DFT results

WO9S2 (space group P2_1/c, monoclinic) was studied in HSE06, where its calculated minimum vertical gap between the valence and conduction bands equals 5.49 eV, its calculated band gap including spin-orbit coupling equals 5.35 eV and its calculated lowest direct energy gap with spin–orbit effects equals 5.40 eV. PbCuSm (space group P6_3/mmc, hexagonal) was studied in r2SCAN, where its Drude plasma frequency equals 2.78 eV, its RMS Fermi velocity equals 5.14 ×10⁵ m/s, its figure of merit ρ0λ equals 35.2 ×10⁻¹⁶ Ω m², its smallest principal plasma frequency equals 2.00 eV, its ωp,max equals 3.09 eV and its product of resistivity and electron mean free path along the most favourable axis equals 30.6 ×10⁻¹⁶ Ω m². Within r2SCAN, W3Nb2Ta4 (space group P-3m1, trigonal) is found to have an electric field gradient Vzz at Nb of -1.34 ×10²¹ V/m², an asymmetry parameter of the electric field gradient at Nb of 0.00, a magnitude of CQ(Nb) of 10.4 MHz and a highest zero-field quadrupole resonance frequency of the Nb nuclei of 1.73 MHz. Within r2SCAN+rVV10, K2Cd3Cl8 (space group C2/m) is found to have a mean atomic volume of 28.4 Å³/atom. Within r2SCAN, BeZnGe2As4 (space group I-42m) is found to have an occupied As 4s band centre relative to the VBM of -11.21 eV, an arsenic 4p occupation number per atom of 3.7 and an occupied As 4p band centre relative to the VBM of -3.20 eV. La6GeSe5 (space group C2/m, monoclinic) was studied in r2SCAN+rVV10, where its mean atomic volume equals 28.6 Å³/atom. Y2SiO4(CO3) (space group P-1) was studied in r2SCAN, where its oxygen 2p occupation number per atom equals 4.9 and its occupied O 2p band centre relative to the VBM equals -2.73 eV. Within r2SCAN, CrHfC (space group P-62m, hexagonal) is found to have a mean imaginary dielectric constant ε₂ due to interband transitions at wavelengths of 800 to 2500 nm of 21.